Simulation summary

stannite Cu2CdSiTe4, -4.5% biaxial strain in the (100) plane, other dimensions held / HSE06 hybrid DFT / calculated smallest direct gap 1.471 eV